Computed values

r2SCAN gives Cd3SbBr2Cl (Pm) an orientationally averaged effective hole mass (harmonic average) of 0.252 m₀, a largest normal-mode wavenumber at the simulation cell's Brillouin-zone center of 234.3 1/cm and a ΔH_mix relative to Cd3SbBr3 (Pm) and Cd3SbCl3 (Pm) of 1.182 meV per atom.